Computed values

Cs3Ag2I [No. 123] by DFT (r2SCAN) → me* 0.36 mₑ